Formula	Symmetry	Case	Functional	Remark	Result
Ta<sub>3</sub>CrSe<sub>8</sub>	-	point defect As<sub>Se</sub> (site 3 of 4) in a sheet, 1 of 24 replaced	LDA	doubtful	M<sub>tot</sub> per cell 4.121 μ_B
Hf<sub>2</sub>Ti<sub>2</sub>CN	Cmmm	-	PBE	-	ΔE<sub>f</sub> -0.98 eV atom⁻¹
GaInAsSb	R3m	-	revPBE	doubtful: it includes the strain energy of another functional's geometry	ΔE<sub>f</sub> -0.16 eV atom⁻¹
Ge3SnSi2N8	C2	-	r²SCAN	doubtful	harmonic average of the effective mass of holes over crystal directions 1.401 m₀
YSc3AlInAs6	Pmm2	-	LDA	-	DOS near E<sub>F</sub> (about ±0.4 eV) 0.253 states/eV per atom
TaSi<sub>3</sub>C<sub>4</sub>	P3m1	point defect v<sub>C</sub>[0] (site 1 of 4), 32-atom supercell, referenced to the pure elements	PBEsol	-	energy of formation 0.51 eV
(1 0 0) Tl<sub>2</sub>ZnGeSe<sub>4</sub> surface	I-42m	7.9 Å thin film	HSE06@PBE	-	ionization potential 6.16 eV
TiO	P-62m	point defect Pb<sub>Ti</sub> (6-fold site), 5.56% Pb doping	rev-vdW-DF2	-	DOS near E<sub>F</sub> (about ±0.4 eV) 0.212 states/eV per atom